First-principles data

HSE06 on r2SCAN geometries run on am-InGaZnO4, Ga atom (neighbours O at 1.89, 1.97, 1.98 and 2.04 Å; H at 1.57 Å; nearest metal Zn at 2.67 Å; 1.57 Å from the defect) at interstitial H (charge -1; as H on metal; nearest metals Ga at 1.6 Å, In at 2.5 Å, In at 2.8 Å, In at 3.1 Å and Ga at 3.2 Å) (remark: such values missed their lab check; a learned potential made the glass; usually not the lowest form at this charge) finished: C_Q (e²qQ/h) of ⁷¹Ga = -28.2 MHz, η (EFG) = 0.53